Calculated properties

Crystal & Space group & System & Functional & Result \\
\hline
HfK$_{2}$O$_{3}$ & Pmc2$_{1}$, no. 26 & - & r²SCAN0, of the electrons alone, at long wavelengths & birefringence 0.047; refractive index 1.591 \\
AlBiSiS$_{4}$ & Ccce, no. 68 & - & r2SCAN meta-GGA & density 3.43 g/cm³; energy above competing phases 129 meV/atom; cohesive energy 3.91 eV/atom \\
WBe$_{3}$N$_{4}$(120) slab & Pmn2$_{1}$, no. 31 & - & r2SCAN meta-GGA & surface energy 1.09 J/m2 \\
InPSe2S2 & P-1 & - & r²SCAN+rVV10 & volume 24.7 Å³/atom \\
Cs$_{2}$Hf$_{2}$Ge$_{3}$Ta$_{2}$O$_{16}$(221) slab & Cmm2, no. 35 & - & r2SCAN meta-GGA & surface energy 0.80 J/m2 \\
Mn$_{7}$Ba$_{3}$O$_{10}$ & Cmcm, no. 63 & - & r²SCAN+U & shear modulus 49 GPa; Young's modulus 128 GPa \\
ScSbSe$_{3}$ & P6$_{3}$/m, no. 176 & carriers: electrons & HSE06 hybrid DFT & least vertical distance from the electrons' band to the next, near its edge, in HSE06, up to 5 eV 0.01 eV; limited density-of-states mass of the electrons in HSE06 1.21 mₑ \\
Be4TeSe3 & I-42m & - & DD-RSH-CAM with spin-orbit coupling & calculated band gap 3.26 eV \\
Ag$_{2}$PdLi$_{2}$ & R-3m, no. 166 & - & rev-vdW-DF2 & volume 15.4 Å³/atom \\
NiCo$_{4}$Fe & P4/mmm, no. 123 & - & r2SCAN meta-GGA & magnetic moment 1.84 μB/atom \\
Zr$_{2}$B$_{2}$C & P6$_{3}$/mmc, no. 194 & - & r2SCAN meta-GGA & density 6.28 g/cm³; energy above competing phases 42 meV/atom; cohesive energy 7.27 eV/atom; states at Fermi level 0.10 per eV per atom \\
ZnMgSrSb$_{2}$(11-20) slab & P3m1, no. 156 & - & r2SCAN meta-GGA & surface energy 0.56 J/m2 \\